Calculated properties

* rutile GeO2 (P42/mnm), Al on Ge's site next to Sb on Ge's site, charge 0, atom: Sb with 6 O at 1.93 to 1.97 Å, part of the defect: PBEsol ΔSCF on r2SCAN geometries (remark: such values missed their lab check, which had only other elements) Sb 3d core-level shift with respect to Sb_Ge in the +1 charge state -0.41 eV
* transition state of chlorine in-diffusion at the Co–Si-terminated CoSi(100) surface, 1.3 Cl·nm⁻², surface ⇄ 2.15–4.3 Å subsurface, most stable sites: rev-vdW-DF2 (remark: the saddle leads to a state with a displaced host atom) lower of the two Cl vibrational frequencies perpendicular to the path (host atoms fixed) 361 cm^-1, Cl vib. freq. (fixed host, higher of 2 modes ⊥ to path) 430 cm^-1
* Co_3 cluster on α-cristobalite SiO2(101) (4.9 Si-H/nm²): r2SCAN+rVV10 (remark: this method missed its lab check; reactions weren't searched for, so a lower one may exist) ΔE (surface-bond-breaking vs lowest-energy intact configuration) -0.90 eV
* a-Ta3N5, reaction Ta-N + HBr → Ta-Br + H-N of one molecule with one Ta-N bond, one typical site: 2.12 Å bond, attacked Ta with 6 N neighbors, leaving N with 4 Ta neighbors, angles to the bond 88°, 99° and 171°: r2SCAN on r2SCAN+rVV10 geometries (remark: not checked against measurements; a learned potential made the glass; other bonds change too; the search is unsure in glasses with a metal) ΔE(free molecule + empty glass → pre-reaction complex) 4.35 eV
* surface reaction SiH2I2* → SiH2I* + I* over PtSi(011), Si-terminated, axes b < a < c, with a preadsorbed F density of 5.1 per nm², surface cell area 1.58 nm²: rev-vdW-DF2 (remark: this method missed its lab check on clean surfaces' barriers; the barrier may be too high, as the path starts above the reactants' lowest state; the surface itself rearranges; the layer rearranges into a higher form than its reference, and a lower one may exist; it binds differently on the clean surface) ΔEa,app (covered − clean), with gas-phase reference states 1.10 eV
* parallel bilayer of GaSe-type InS on ZrSe2 midway between AbC AbbA and AbC BccB stacking, registry given bottom first, anions in caps, strained to a shared lattice constant a: DFT-LDA (remark: not checked against measurements) energy relative to AbC AbbA stacking 31.05 meV per unit cell, van der Waals gap (distance between facing atomic planes) 2.985 Å, electrostatic potential jump from the vacuum below to the vacuum above 6.6 mV
* alpha-arsenic triselenide, Ag_{As}, 4e Wyckoff site, 3 Se neighbours, mean distance 2.42 Å: G₀W₀@r2SCAN + r2SCAN+rVV10 relaxation energies (remark: less sure for a partly filled d or f shell; a charge may not be stable; not converged with the cell's size; not checked against measurements) (1-/2-) thermodynamic transition level above the valence band edge 1.26 eV
* hexagonal La2O3 (P-3m1), Ge on La's site next to interstitial H, charge +1, spin 1/2, about Cs symmetry, nucleus: Ge with 4 O at 1.86 to 1.93 Å, part of the defect and with the most spin: r2SCAN on HSE06 geometries (remark: this charge is never the stable one) ⁷³Ge quadrupolar coupling constant 27.0 MHz, N↑ − N↓ in the atom's Voronoi cell 0.336 electrons
* hydroxylated m-HfO2(001) slab with 7.6 bridge-bonded OH per nm² of surface, surface Hf atom (bonded to 6 O, and to N of the adsorbate; 1.1 Å below the adsorbate-free surface's top heavy atom) beside intact adsorbed N2H4, adsorbate coverage of 0.95 per nm²: HSE06 ΔSCF on r2SCAN+rVV10 geometries (remark: its lab check passed, but had no case like this; its calibration, in a metal, may not carry over; less sure for a transition metal in a compound) Hf 4f7/2 binding energy (referenced to the vacuum level of the adsorbate-free surface, calibrated to one measured line) 21.38 eV
* Si(111) surface with each topmost Si atom bonded to one Cl atom, etch step (*Si)3SiCl + H2O(g) → (*Si)3Si(OH) + HCl(g) (H2O replacing Cl), 1.15 nm² surface cell: HSE06-D3(BJ)//r2SCAN+rVV10 (remark: its k-points omit Γ, so the gap may be too wide) calculated band gap of the thin slab before the reaction step, including surface states 1.76 eV, vacuum-aligned HOMO level of the starting slab -6.33 eV, E_LUMO − E_vac of the slab before reaction -4.57 eV, calculated thin-slab band gap including surface states after the reaction step and removal of any gaseous product 1.75 eV, position of the slab's highest occupied electronic level after the step and loss of any gaseous product (vacuum level set to zero) -6.24 eV, vacuum-aligned lowest unoccupied level of the product slab, free of gaseous products -4.49 eV
* reaction WCl5(g) + 5/2 chd(g) → W(s) + 5/2 C6H6(g) + 5 HCl(g), chd: 1,3-cyclohexadiene: RPBE//rev-vdW-DF2 (remark: this method missed its lab check, putting depositions too far uphill) ΔE_rxn (electronic) -0.12 eV, reaction free energy ΔG(T = 200 °C, pi = 1 bar for each gas) -2.96 eV, reaction free energy ΔG(T = 300 °C, pi = 1 bar for each gas) -3.45 eV, reaction free energy ΔG(T = 400 °C, pi = 1 bar for each gas) -3.95 eV
* alpha-Al2O3 (R-3c), Ge on Al's site next to Si on Al's site, in its lowest form at each charge: HSE06 hybrid DFT (remark: not checked against measurements) change in defect formation energy at -1.5% volumetric strain under hydrostatic deformation, charge state -2, Fermi level at the VBM 577 meV, change in defect formation energy at +1.5% volumetric strain under hydrostatic deformation, charge state -2, Fermi level at the VBM -576 meV, strain-induced shift in formation energy under -2% in-plane biaxial strain on (001), q = -2, EF = E_VBM 1202 meV, strain-induced shift in formation energy under +2% in-plane biaxial strain on (001), q = -2, EF = E_VBM -1656 meV, strain-induced shift in formation energy for the lowest-energy defect orientation, uniaxial stress along [100], -1% strain, q = -2, EF = E_VBM 206 meV, strain-induced shift in formation energy for the lowest-energy defect orientation, uniaxial stress along [100], +1% strain, q = -2, EF = E_VBM -295 meV
* tetragonal perovskite barium titanate, Au_{Ti}: DD-RSH-CAM (remark: the perfect host is probably unstable at 0 K) highest stable defect charge state 1 e, lowest stable defect charge state -3 e
* zinc blende ZnSe, v_{Zn}, spin magnetic moments of 1 and 0 μB in charge states +1 and 0, respectively: HSE06 + one-dimensional multiphonon theory (remark: the same atoms are lower as another defect; from an extrapolated curve; near or past the s-wave limit, so it only shows fast capture; such values missed their lab check badly, and real capture can be far faster) direct multiphonon hole capture cross-section at room temperature, charge state 0 2.9e-14 cm², direct multiphonon hole capture cross-section at 150 K, charge state 0 2.4e-14 cm², direct multiphonon hole capture cross-section at 450 K, charge state 0 2.7e-14 cm², direct multiphonon hole capture coefficient at room temperature for the defect in charge state 0 3.5e-07 cm³/s, local Arrhenius activation energy of the cross-section for capturing a hole at charge 0, near 300 K 0.00 eV
* amorphous indium zinc oxide with an atomic In:Zn ratio of 1:5, In atom (with a share of the trapped electrons; neighbours O at 2.11, 2.21, 2.21 and 2.57 Å; nearest metal Zn at 2.55 Å; 3.24 Å from the defect) at interstitial H (charge -1; as a hydroxyl; nearest metals Zn at 2.4 Å, Zn at 2.4 Å, Zn at 2.7 Å, Zn at 2.7 Å and Zn at 3.0 Å): r2SCAN meta-GGA (remark: not checked against measurements; a learned potential made the glass; it may ionize in a larger cell; metals trap two of the electrons, and in HSE06 such forms are almost never as stable as charge +1; includes a lasting rearrangement of the glass; without the cell's charged background, about 0.2 eV higher per unit of positive charge; with the core hole its sign may differ) initial-state In 1s core-level binding energy shift relative to the In average in the defect-free film 0.35 eV, initial-state In 1s core-level shift (CLS) from the same atom's binding energy in the pristine structure 0.16 eV
* amorphous HfO2 on monolayer WSe2, W atom (bonded to 1 F at 2.22 Å and 5 Se at 2.49 to 2.53 Å; bonded to the added F; 3.1 Å into the monolayer WSe2 from the other interface) at a Se vacancy with added 2 F (charge 0; 1.3 Å into the monolayer WSe2 from the interface) in a stack: HSE06 on HSE06+D3(BJ) geometries (remark: one small model of the interface) ground-state intrinsic atomic orbital (IAO) charge on the tungsten atom 0.47 e
* amorphous mixed oxide of indium, gallium and zinc in the atomic proportions 1:3:6, O atom (bonded to 2 In and 2 Zn; 3.70 Å from the defect) at an O vacancy holding one H (charge -1; as H on metal; the missing O was bonded to 1 In, 1 Ga and 2 Zn; nearest metals Zn at 1.5 Å, Ga at 1.7 Å, Zn at 2.0 Å, In at 2.6 Å and Ga at 3.5 Å): LAK on r2SCAN geometries (remark: such values missed their lab check; a learned potential made the glass; metals trap two of the electrons, and in HSE06 such forms are almost never as stable as charge +1) ¹⁷O quadrupolar coupling constant C_Q -2.13 MHz
* amorphous In-Ga oxide (In:Ga = 1:2), In atom (bonded to 6 O at 2.12 to 2.39 Å), defect-free, quenched sample 3: HSE06 on r2SCAN geometries (remark: such values missed their lab check, which had only other elements; a learned potential made the glass; the sign means little, as η is near 1) ¹¹⁵In quadrupole coupling C_Q (eQV_zz/h) 148 MHz
* Langmuir–Hinshelwood step HCOOH* + O* → HCOO* + OH* on the (10-15) surface of Ru precovered with 8.9 O per nm², surface cell area 1.35 nm²: rev-vdW-DF2 (remark: this method missed its lab check on clean surfaces' barriers; the layer rearranges into a higher form than its reference, and a lower one may exist; the search may have missed a lower arrangement of the layer; the top lies below the separated reactants or products) reverse Ea relative to isolated adsorbed products 0.80 eV, ΔEa,app (covered − clean), with gas-phase reference states 1.17 eV
* rutile titanium dioxide, Al_{Ti}-H_{i}, charge +1, spin 1/2, about C1 symmetry, nucleus: Ti with 6 O at 1.83 to 2.16 Å, 2.14 Å from the atom with the most spin: HSE06 hybrid DFT ⁴⁷Ti Fermi contact term a_iso 3.09 MHz, dipolar hyperfine constant T for ⁴⁷Ti (A∥ = a_iso + 2T) -0.20 MHz, CQ(⁴⁷Ti) 19.3 MHz, η_EFG 0.59, N↑ − N↓ in the atom's Voronoi cell -0.017 electrons, l = 0 projected spin population in the atom's PAW sphere -0.001 electrons
* second intermediate of Si-O bond breaking in the aqueous etching of SiO2 by HF (modeled with the SiF3-OSi(OH)3 cluster), 6 further explicit waters, etchant at 1 mol/L, associative path; at this point: adduct: ωB97M-V/SMD//B3LYP-D4 Wiberg bond order (WBO) of the silicon–oxygen bond to the leaving group 0.57, IAO-derived charge of the silicon center 1.97 e, charge of the departing O atom in the intrinsic atomic orbital basis -1.04 e
* Si0.5Ge0.5(100)-(2×1):Cl (one Cl per dimer atom), etch step (*Ge)GeCl3 + Cl2(g) → *GeCl + GeCl4(g) (Cl2 breaking the last Ge-Ge back bond; once the site has reacted with 2 Cl2), reactant geometry at the Ge center: r(Ge-Cl) = 2.17, 2.17, 2.19 Å, r(Ge-Ge) = 2.57 Å, the 2.57 Å bond dissociates, in-plane cell area 1.22 nm²: HSE06-D3(BJ)//r2SCAN+rVV10 (remark: not checked against measurements; includes the strain of a crowded layer; may include the relief of strain in an etched pit; one random arrangement of the alloy) reaction energy from separated reactants to separated products -2.87 eV
* zinc-blende InP (F-43m), In on P's site, charge 0, spin 1, about C3v symmetry, nucleus: In with 4 In at 2.65 to 2.79 Å, part of the defect and with the most spin: DD-PBE0 on HSE06 geometries N↑ − N↓ in the atom's Voronoi cell 0.541 electrons
* low-k organosilicate glass (SiCOH) with a 1:3 CH3:Si ratio (Si30C10O55H30 supercell), reaction Si-O + CH3OH → Si-OCH3 + H-O of one molecule with one Si-O bond, one bond selected for low ETS, r = 1.62 Å, CN(attacked Si) = 4 O, CN(leaving O) = 2 Si, θ(Si–O–Si) = 122°: r2SCAN+rVV10 (remark: barely checked against measurements; the glass is a bond-switching model; probably about 0.2 eV too low, to judge by coupled cluster on molecules; a higher saddle may lie on the way) barrier height ΔE‡ relative to the infinitely separated molecule and glass 0.41 eV, barrier to reaction from the molecule's energetically most favourable state beside the bond 1.00 eV